orthorhombic CuZrSi in Pnma, #62, axes b < a < c by DFT (r2SCAN) -> lattice constant a 6.508 Å, lattice constant b 3.923 Å, lattice constant c 7.250 Å
β-Si3N4(0001) surface terminated with 6.0 OH nm⁻² and 6.0 NH nm⁻², reaction O-H* + HfCp2Me2 → O-Hf(C5H5)Me2* + CpH (HfCp2Me2 = bis(cyclopentadienyl)dimethylhafnium), 1.50 nm² cell by HSE06-D3(BJ)//r2SCAN+rVV10 (remark: r2SCAN+rVV10 missed its lab check on barriers; the slab has a lower form) -> activation barrier (from the adsorbed state) 1.82 eV, transition-state energy (relative to the separated reactants) 1.04 eV
gas-phase dissociative ionization e⁻ + SnF4(NHMe2) → SnF3(NHMe2) + F⁺ + 2 e⁻ by ωB97M-V//ωB97X-D3(BJ) (remark: not checked against measurements) -> thermochemical threshold energy at 0 K 22.21 eV
reaction Al(CH3CH(CH2)CH3)(iPr-amd)* → Al(iPr-amd)* + CH3CH(CH2)CH3* on Al/Co-terminated CoAl(110), iPr-amd: N,N'-diisopropylacetamidinate by r2SCAN+rVV10//rev-vdW-DF2 (remark: the same calculation in rev-vdW-DF2 missed its lab check; the slab's lower magnetic state isn't used; the top lies below the separated reactants or products) -> activation barrier from the adsorbed reactant -0.03 eV
P at the fcc Ir Σ9 (221)[1-10] symmetric tilt GB, one solute atom per 0.89 nm² by DFT (r2SCAN) (remark: this method missed its lab check) -> segregation energy from a substitutional site in bulk Ir (negative if bound) (most stable site) -2.12 eV
polar orthorhombic (Pca21) Hf0.5Zr0.5O2 with Al on 3.12% of the cation sites and F on 1.56% of the anion sites, stress-free, one quasi-random Zr16Hf15AlO63F cell by hybrid DFT (HSE06) (remark: not checked against measurements) -> lattice constant a 5.264 Å, lattice constant b 5.034 Å, lattice constant c 5.070 Å
a shorted capacitor of polar (Pca21) Hf0.5Zr0.5O2 (001) between W(110) electrodes, 8 cation planes thick, ordered alloy, bcc W strained to fit the film, abrupt single-domain model, polarization counted from cubic fluorite, with 1/2 O added and 1/2 H added for each outermost cation at its top interface, polarized away from the top interface by TASK on r2SCAN+rVV10 geometries (remark: not checked against measurements) -> shift of the top interface's electron barrier from the stoichiometric interface's 0.09 eV
bare tungsten(110), reaction [I]* + HfCp(NMe2)3 → NMe2* + [I]Hf(C5H5)(NMe2)2 (HfCp(NMe2)3 = (cyclopentadienyl)tris(dimethylamido)hafnium) at a full inhibitor layer of iodoethane (bound by EtI → C2H4* + I* + ½ H2; 2.7 per nm²), 1.48 nm² cell by r2SCAN+rVV10 (remark: not checked against measurements) -> transition-state energy (relative to the separated reactants) 1.05 eV, activation barrier (from the adsorbed state) 1.82 eV, reaction energy (from the separated reactants to the adsorbed products) -0.13 eV, reaction energy (from the separated reactants to the separated products) 0.31 eV
amorphous 2:1:2 indium-gallium-zinc oxide, O atom (bonded to 1 Ga and 3 Zn; 3.26 Å from the defect) at an O vacancy (charge 0; the missing O was bonded to 1 In, 1 Ga and 1 Zn; nearest metals Ga at 1.6 Å, Zn at 1.6 Å, In at 2.0 Å, In at 3.5 Å and Ga at 3.6 Å) by HSE06 on r2SCAN geometries (remark: such values missed their lab check; a learned potential made the glass; the sign means little, as η is near 1) -> quadrupole coupling C_Q of ¹⁷O -1.22 MHz
4H-silicon carbide, interstitial sodium atom, 4H polytype, charge +1, no free-carrier scattering, 1e20 defects/cm³, averaged over directions by HSE06 (partly with r2SCAN force constants) + T-matrix and Boltzmann transport (remark: the same calculation in r2SCAN missed its lab check on dopants that give free carriers; the defect's scattering is probably a little low; from a small supercell, whose images affect the defect strongly) -> lattice thermal conductivity at 300 K (free paths limited by boundaries to 20 nm) 25.8 W/(m K), lattice thermal conductivity at 300 K (free paths limited by boundaries to 100 nm) 61.9 W/(m K), lattice thermal conductivity at 300 K (free paths limited by boundaries to 1000 nm) 148 W/(m K)
one ruthenium atom on an unsupported 1T-TiS2 monolayer with two sulfur vacancies, one on each side, at the closest possible distance by rev-vdW-DF2 on r2SCAN+rVV10 geometries (remark: not checked against measurements; the empty opening is metastable) -> barrier to pass through the sheet from where it lands 0.75 eV
Si (Fd-3m) with B on 3.12% of the Si sites (1.5×10²¹ cm⁻³), periodic array of neutral dopants, at the undoped r2SCAN lattice, no spin-orbit coupling by TASK on r2SCAN geometries (remark: the same calculation in HSE06 missed its lab check) -> calculated change in the band gap on doping (between the host-like band edges) -0.023 eV